Simulation summary

Ba4Hg in I4/m (on the lattice of Ba4Zn) was studied in r²SCAN, where its avg. NN distance r$_{NN}$ equals 3.533 Å and its avg. NN distance at the Hg site (8 neighbors) equals 3.533 Å.